DFT results

When KRb3Li4Te4 (#107) (-1.5% (001) biaxial strain, out-of-plane dimension fixed) is calculated with WC (remark: doubtful), the hole effective mass (harmonic mean over directions) is 0.731 m0.
We ran DFT-PBEsol on HfTa2VO8 (#21) (under 9 GPa pressure) and found that its net magnetization is 0.21 μ_B/atom.
When corrosive sublimate (#36) (in the unit cell of HgBr2) is calculated with r2SCAN+D3(BJ) (remark: doubtful), the hole effective mass (harmonic mean over directions) is 1.587 m0.
When Na4Co3IrTe8 (R-3m) is calculated with r2SCAN-L, the density of electronic states g(E) within roughly 0.4 eV on either side of the Fermi level is 0.303 states/eV per atom.